With HSE06, we obtain for SrLaCu$_2$Sb$_2$ (strontium lanthanum copper antimonide) (space group P-3m1) a calculated VBM–CBM gap of 0.00 eV. Calculations on Au$_4$InSnSb$_2$ (gold indium tin antimonide) (space group I4/mmm) with HSE06 yield a calculated VBM–CBM gap of 0.00 eV. With HSE06, we obtain for a thin film exposing the (100) face of Ca$_4$Sb$_2$N (slab thickness of about 10 Å, indexed in the ordered cell, Ca atoms nearest the surface replaced with Sr) a calculated VBM–CBM gap of 0.00 eV. Calculations on the (10-10) surface plane of Ni-Cu compound Ni$_2$Cu$_7$ (space group P-31m) (3.7 Å thick layer) with HSE06 yield a calculated VBM–CBM gap of 0.00 eV. With SOGGA, we obtain for the (100) surface plane of SrAuP (strontium gold phosphide) (space group Immm) (4.3 Å thick layer) a calculated VBM–CBM gap of 0.59 eV. Calculations on a thin film exposing the (010) face of Pt-In compound Pt$_5$In (≈8-Å-thick layer, film plane {110} in the underlying cubic frame, outermost Pt exchanged for Au) with HISS yield a calculated VBM–CBM gap of 0.00 eV. Calculations on BiIn$_2$Sb$_3$Te$_9$ (space group Cm) with vdW-DF-C09 yield a calculated VBM–CBM gap of 0.00 eV. Calculations on WCoGe (tungsten cobalt germanide) (space group Pnma) with HSE06 yield a calculated VBM–CBM gap of 0.00 eV.